DFT results

Task: estimate the HSE06+D3 result for C16H2O6N16Se18S2 [P-1].
Answer: formation energy 0.21 eV per atom

Task: estimate the r2SCAN+U+rVV10 result for bismuth copper nickel oxide (BiCuNi2O6) [Pc].
Answer: formation energy -1.00 eV per atom

Task: estimate the r2SCAN+rVV10 result for Hf2Si3Bi2 [P21/c].
Answer: formation energy -0.41 eV per atom

Q: What does DFT (r2SCAN) give for gallium boride (Ga7B3) [C2/m]?
A: The formation energy is 0.10 eV per atom.

Q: What does r2SCAN+rVV10 give for AgNiPS4 [P2_1/m]?
A: The formation energy is -0.25 eV per atom.

Q: What does DFT (r2SCAN) give for 1T-cobalt ditelluride?
A: The formation energy is -0.15 eV per atom.
Experimentally, CoTe2 (Pnnm) has a formation enthalpy of -19.5 kcal/mol (measured at 603-723 K, corrected to 298 K with estimated heat capacity change, emf cell).

Task: estimate the r2SCAN+U result for Y2Cu3O6 [P6/mmm].
Answer: formation energy -1.50 eV per atom

Task: estimate the r2SCAN+U result for MnPdF6 [R-3].
Answer: formation energy -2.14 eV per atom

Q: What does DFT (r2SCAN) give for bismuth cadmium oxide (Bi2CdO6) [Pnnm]?
A: The formation energy is -0.98 eV per atom.

Q: What does DFT (r2SCAN) give for Nb2Fe [P-3m1]?
A: The formation energy is 0.10 eV per atom.

Task: estimate the DFT (r2SCAN) result for titanium chromium manganese carbide (Ti2CrMn2C2) [I4/mmm].
Answer: formation energy -0.54 eV per atom

Task: estimate the DFT (r2SCAN) result for yttrium gold oxide (YAu3O6) [P-1].
Answer: formation energy -1.11 eV per atom

Task: estimate the DFT (r2SCAN) result for AlGe3MoN5 [P-3m1].
Answer: formation energy -0.46 eV per atom

Task: estimate the DFT (r2SCAN) result for the Mg-Hf-Mn compound MgHfMn2 [I4/mmm].
Answer: formation energy 0.11 eV per atom

Q: What does DFT (r2SCAN) give for barium indium zirconium selenide (BaIn2ZrSe6) [P-1]?
A: The formation energy is -1.30 eV per atom.

Q: What does DFT (r2SCAN) give for the La-Co-Ni-Ir compound LaCoNiIr3 [P-6m2]?
A: The formation energy is -0.38 eV per atom.